Simulation summary

According to RPBE//r²SCAN+rVV10, the reaction Hf* + F* + Ga(NMe2)3(g) → Hf(NMe2)* + GaF(NMe2)2(g) at a top Hf atom (originally bonded to 6 F) on amorphous form of HfOF2 (lateral cell area of 1.39 nm²) (remark: not checked against measurements; one site of one small amorphous model) has an energy of reaction for ligand uptake of 0.85 eV. At the LAK ΔSCF on r²SCAN geometries level, an O atom (neighbours Ga at 1.92 Å (which has 5 O), In at 2.08 Å (4 O), Zn at 2.09 Å (5 O), In at 2.22 Å (6 O)) in a-InGaZnO (In:Ga:Zn = 3:1:1) (melt-quench model no. 8, without defects) (remark: not checked against measurements; a learned potential made the glass) shows an O 1s core-level binding energy shift relative to the O average in the defect-free film of 0.61 eV. According to rev-vdW-DF2, CH2 adsorbed on Si-terminated MnP-type RhSi(011) (axes b < a < c) precovered with 15.2 Si per nm² (1.58 nm² cell) (remark: an adsorbed state may be short-lived) has a closest C(ads)–Si(surf) contact of 1.91 Å and a d(C–H) in the adsorbate of 1.10 Å. According to rev-vdW-DF2, CH2 on CH2CHCH2-precovered Mo(110) (2.7 CH2CHCH2/nm²) (simulation cell of 1.12 nm² in the surface plane) (remark: this method missed its lab check on clean surfaces) has a formation energy with CH4(g) and H2(g) as reference states of 0.18 eV and an adsorption energy difference from the bare surface (positive if weaker) of -0.06 eV. According to rev-vdW-DF2, HfH(NH2)CpCl adsorbed on Hf/N-terminated HfN(100) has a closest Hf(ads)–N(surf) contact of 2.24 Å, a shortest adsorbate-surface Hf-Hf bond length of 3.06 Å, a closest Cl(ads)–Hf(surf) contact of 2.59 Å, a closest H(ads)–Hf(surf) contact of 1.99 Å, a closest N(ads)–Hf(surf) contact of 2.23 Å and a longest Hf-C bond length in the adsorbate of 2.53 Å. At the ωB97M-V/SMD//B3LYP-D4 level, the reaction Ge(GeH3)(OH)2-GeH3 + OH⁻ (Ge-Ge cleavage, aqueous, Ge cluster model) (explicit solvation by 6 further H2O, 1 mol dm⁻³ etchant, by an associative mechanism) (remark: this method missed its lab check) shows an electronic energy of the entrance-channel complex relative to the separated-reactant asymptote of -60.9 kJ mol⁻¹, an E_elec rel. to isolated reactants (TS1, Ge-O formation/H transfer) of -14.7 kJ mol⁻¹, a ΔE_el (separated reactants → INT1 adduct) of -47.6 kJ mol⁻¹, an electronic energy of transition state 2, where the germanium–germanium bond breaks, relative to infinitely separated reactants of -12.5 kJ mol⁻¹, an E_el(INT2, bond cleaved, new group on the center) − E_el(separated reactants) of -18.9 kJ mol⁻¹ and an electronic energy of the third saddle point (H transfer) relative to the separated-reactant limit of 11.3 kJ mol⁻¹. At the DD-r²SCAN level, a pair made of Se incorporated on the P sublattice and Mg incorporated on the In sublattice (SeP–MgIn) in zincblende indium monophosphide (lowest formation energy configuration for each q) shows a relaxation volume of the defect with charge 0 of 3.6 Å³, a strain derivative of the formation energy in charge state 0 under tensile biaxial strain in the (001) plane of -14 meV/%, a strain derivative of the defect formation energy for uniaxial stress along [110] (tensile strain positive), charge state 0, minimum over defect orientations of -9 meV/% and a maximum ∂E_form/∂ε over orientations, uniaxial tension along [110] with lateral relaxation, charge state 0 of -5 meV/%. At the HISS level, Co incorporated on the Ti sublattice (CoTi) in anatase titanium(IV) oxide (I4_1/amd) (N↑ − N↓ equivalent to 4 μB at q = -1 and 3 μB at q = -2) (remark: such barriers missed their lab check, and real ones can be far lower) shows a classical activation energy for electron capture at charge -1, from the CC diagram of 0.20 eV and an electron capture barrier from Marcus theory (initial charge state -1) of 0.16 eV.